{"formula": "W2TaTi", "sg": "Cmm2", "xc": "PBEsol", "density of states within about 0.2 eV of the Fermi level [states/eV per atom]": 1.123, "mean Fermi velocity [10⁵ m/s]": 3.629, "Drude plasma energy (mean over directions) [eV]": 5.973, "resistivity times mean free path, ρλ (mean over directions) [10⁻¹⁶ Ω m²]": 6.710}
{"formula": "PdFe2", "sg": "I4/mmm", "xc": "BLYP", "density of states within about 0.2 eV of the Fermi level [states/eV per atom]": 0.801, "mean Fermi velocity [10⁵ m/s]": 3.546, "spin polarisation near the Fermi level [%]": -61.93, "largest spin moment on one atom [μB]": 2.762}